Computed values

| Compound | Case | Functional | Remark | Quadrupolar coupling constant of ⁹¹Zr [MHz] | Quadrupole asymmetry parameter |
|---|---|---|---|---|---|
| monoclinic ZrO2 | point defect Tc_Zr, charge -3, spin 1, about C1 symmetry, nucleus: Zr with 7 O at 2.13 to 2.30 Å and 1 Tc at 2.71 Å, 2.71 Å from the atom with the most spin | HSE06 hybrid DFT | not checked against measurements; this charge is never the stable one; the ground state is unsure | 27.5 | 0.70 |